{"compound": "clean W(110)", "system": "reaction [C6H13S]* + MoCl5 → Cl* + [C6H13S]MoCl4 at a full inhibitor layer of hexanethiol (bound by HexSH → C6H13S* + ½ H2; 6.1 per nm²), less one molecule per cell,, supercell area of 1.48 nm²", "method": "rev-vdW-DF2//r2SCAN+rVV10", "remark": "not checked against measurements; the reference layer relaxed to a lower form", "overall energy change of reaction from isolated reactants to isolated products [eV]": 1.10}
{"compound": "gaseous BN", "system": "name: boron mononitride", "method": "PBE0-D3(BJ)//ωB97X-D3(BJ)", "adiabatic ionization potential [eV]": 11.21}
{"compound": "m-HfO2 (100) slab in vacuum (P21/c, 6 cation layers)", "system": "27 Å² surface cell, 1 HCl added to each of the top and bottom faces", "method": "PBEsol on r2SCAN+rVV10 geometries", "remark": "not checked against measurements", "specific surface energy (mean of both faces, relative to the crystal and free HCl at 0 K) [J/m2]": 0.68, "excess energy over the bulk monoclinic (P21/c) polymorph and free HCl molecules at 0 K [meV per cation]": 193.2, "energy of adsorption on the initially bare film, per HCl (negative when energetically favoured) [eV]": -1.923}
{"compound": "the gas-phase dissociative ionization e⁻ + CrO2Me2 → Cr(O)Me2 + O⁺ + 2 e⁻", "method": "PBE0-D3(BJ)//ωB97X-D3(BJ)", "remark": "not checked against measurements; the double hybrid and the other functionals disagree", "0 K thermochemical limit for the reaction [eV]": 18.49}
{"compound": "clean Cu(111)", "system": "reaction C4H9S* → C4H9* + S* at a full inhibitor layer of butanethiol (bound by BuSH → C4H9S* + ½ H2; 6.1 per nm²), supercell area of 1.48 nm²", "method": "r2SCAN+rVV10", "atoms-in-molecules (AIM) charge of the reacting Cu atom at the transition state [e]": 0.31, "atoms-in-molecules (AIM) charge of the reacting C atom at the transition state [e]": -0.16, "atoms-in-molecules (AIM) charge of the reacting S atom at the transition state [e]": -0.59}
{"compound": "O vacancy near the amorphous-Al2O3/bixbyite-In2O3(001) interface", "system": "0.0 Å into the bixbyite In2O3 from interface 1, at a site bonded to 1 Al + 2 In", "method": "HSE06", "remark": "one site in one model; a metastable level; not converged with the cell's size; this method missed its lab check; includes rebonding", "vertical level above valence band of bixbyite In2O3 (charge +1 to 0) [eV]": 3.23, "energy gained by relaxing the defect in charge state 0 from the geometry of charge state +1 [eV]": 1.28, "vertical level above valence band of bixbyite In2O3 (charge 0 to +1) [eV]": 0.71, "energy gained by relaxing the defect in charge state +1 from the geometry of charge state 0 [eV]": 1.23, "mass-weighted displacement ΔQ between charge states +1 and 0 [amu^½ Å]": 9.6}
{"compound": "gaseous CpH", "system": "name: cyclopentadiene", "method": "PBE0-D3(BJ)//ωB97X-D3(BJ)", "vertical IP [eV]": 8.45, "adiabatic ionization potential [eV]": 8.21}
{"compound": "Ge-Ti co-doped m-ZrO2 (P21/c), 3.12 cat% Ge and 3.12 cat% Ti", "system": "relaxed lattice parameters and positions (zero stress), one Zr30GeTiO64 SQS, no configurational averaging", "method": "r2SCAN+rVV10", "mean static dielectric constant at fixed strain": 20.5, "smallest principal static relative permittivity, strain-clamped": 16.7, "intermediate principal static dielectric constant at constant strain": 21.0, "largest principal low-frequency dielectric constant, clamped (fixed strain)": 23.7}